DFT results

- In$_2$AlGaTe$_4$ in Cm, #8: DFT (LDA) energy of mixing ΔE$_{mix}$ (reference states: InAlTe$_2$ and InGaTe$_2$, both in space group Cm) 0.405 meV atom⁻¹, maximum phonon frequency at Γ (simulation cell) 334.3 cm-1